AlScSr$_2$O$_6$ (Fm$\bar{3}$m) by DFT-LDA -> density of states within about 0.2 eV of the Fermi energy 0.780 states/eV per atom
RhMo$_2$C (P6$_3$/mmc) by DFT-LDA -> density of states within about 0.2 eV of the Fermi energy 0.712 states/eV per atom
GaIr$_2$Sr$_2$Si (P4mm), constrained to the Sr$_2$Ir$_2$GaGe lattice by MS2 -> density of states within about 0.2 eV of the Fermi energy 0.481 states/eV per atom
In$_2$Ni$_6$N (Fm$\bar{3}$m) by DFT-LDA (remark: doubtful: the average over energy may be far from the value at the Fermi level itself, and can even change the other way) -> density of states within about 0.2 eV of the Fermi energy 0.670 states/eV per atom
PtTe (R$\bar{3}$m) by SCAN+rVV10 -> density of states within about 0.2 eV of the Fermi energy 0.413 states/eV per atom, average Fermi velocity 8.681 10⁵ m/s
MoPt2 (Immm), -2% uniaxial strain along [010] by r²SCAN+SOC -> density of states within about 0.2 eV of the Fermi energy 0.599 states/eV per atom, average Fermi velocity 5.046 10⁵ m/s, strain energy 5.205 meV/atom, uniaxial stress (+ tensile, − compressive) -5.421 GPa
HfIr2In (I4/mmm) by r²SCAN+SOC -> density of states within about 0.2 eV of the Fermi energy 0.222 states/eV per atom, average Fermi velocity 8.772 10⁵ m/s
Hf2RuNi (P4/mmm), on the lattice of Hf2RuRh by r²SCAN -> density of states within about 0.2 eV of the Fermi energy 0.683 states/eV per atom, average Fermi velocity 4.067 10⁵ m/s, isotropically averaged Drude plasma energy 4.764 eV, Drude plasma frequency for light polarized in the basal plane 4.345 eV, c-axis unscreened plasma energy 5.506 eV, orientation-averaged ρλ product 10.65 10⁻¹⁶ Ω m²